DFT results

- HN(CH$_3$)$_2$_ads on ruthenium (10-11): detailed balance with unit sticking on r2SCAN+rVV10//rev-vdW-DF2 (remark: the same calculation in rev-vdW-DF2 missed its lab check on binding energies) log10 k$_{des}$ (s⁻¹) at 200 °C -0.3, log10 k$_{des}$ (s⁻¹) at 300 °C 2.7, log10 k$_{des}$ (s⁻¹) at 400 °C 4.7
- PhEt adsorbed on Mo(321), PhEt: ethylbenzene: detailed balance with unit sticking on optB88-vdW//rev-vdW-DF2 (remark: the same calculation in rev-vdW-DF2 missed its lab check on binding energies) log10 k$_{des}$ (s⁻¹) at 200 °C -7.8, log10 k$_{des}$ (s⁻¹) at 300 °C -3.2, log10 k$_{des}$ (s⁻¹) at 400 °C 0.0
- TiI4 adsorbed on Al-terminated γ-TiAl(110): detailed balance with unit sticking on optB88-vdW//rev-vdW-DF2 (remark: the same calculation in rev-vdW-DF2 missed its lab check on binding energies; an adsorbed state has a lower form, perhaps behind a barrier) log10 k$_{des}$ (s⁻¹) at 200 °C 5.6, log10 k$_{des}$ (s⁻¹) at 300 °C 7.5, log10 k$_{des}$ (s⁻¹) at 400 °C 8.8
- CH$_3$NH$_2$ on the Si/Ti-terminated C54 TiSi$_2$(131) surface (a < b < c setting): detailed balance with unit sticking on optB88-vdW//rev-vdW-DF2 (remark: the same calculation in rev-vdW-DF2 missed its lab check on binding energies) log10 k$_{des}$ (s⁻¹) at 200 °C -0.5, log10 k$_{des}$ (s⁻¹) at 300 °C 2.3, log10 k$_{des}$ (s⁻¹) at 400 °C 4.3
- SiH$_3$N(CH$_3$)$_2$_ads on tungsten (110): detailed balance with unit sticking on r2SCAN+rVV10//rev-vdW-DF2 (remark: the same calculation in rev-vdW-DF2 missed its lab check on binding energies) log10 k$_{des}$ (s⁻¹) at 200 °C -20.7, log10 k$_{des}$ (s⁻¹) at 300 °C -13.7, log10 k$_{des}$ (s⁻¹) at 400 °C -8.9
- Al(CH3)F2 adsorbed on Al/Ni-terminated NiAl(110): detailed balance with unit sticking on optB88-vdW//rev-vdW-DF2 (remark: the same calculation in rev-vdW-DF2 missed its lab check on binding energies) log10 k$_{des}$ (s⁻¹) at 200 °C -1.0, log10 k$_{des}$ (s⁻¹) at 300 °C 2.2, log10 k$_{des}$ (s⁻¹) at 400 °C 4.4
- SiH$_3$N(CH$_3$)$_2$(ads) on PtSi(011) (b < a < c setting) with outermost Si layer: detailed balance with unit sticking on r2SCAN+rVV10//rev-vdW-DF2 (remark: the same calculation in rev-vdW-DF2 missed its lab check on binding energies) log10 k$_{des}$ (s⁻¹) at 200 °C 1.7, log10 k$_{des}$ (s⁻¹) at 300 °C 4.5, log10 k$_{des}$ (s⁻¹) at 400 °C 6.4
- SiHI$_3$* on Si-terminated t-WSi$_2$(112): detailed balance with unit sticking on optB88-vdW//rev-vdW-DF2 (remark: the same calculation in rev-vdW-DF2 missed its lab check on binding energies; a pose with a barely broken bond is lower; some starts fell apart, so it may be short-lived) log10 k$_{des}$ (s⁻¹) at 200 °C 9.0, log10 k$_{des}$ (s⁻¹) at 300 °C 10.4, log10 k$_{des}$ (s⁻¹) at 400 °C 11.3